Computed values

Calculations on indium(III) phosphide [P4/nmm, no. 129] with r2SCAN+D3(BJ) yield a lowest Γ-point phonon frequency excluding acoustic modes (imaginary reported as negative) of 73.21 cm⁻¹.
Calculations on Pd6AgAu3Sn2 [Cm] with PBEsol yield an electronic DOS in a window of about ±0.4 eV centered on the Fermi energy of 0.318 states/eV per atom.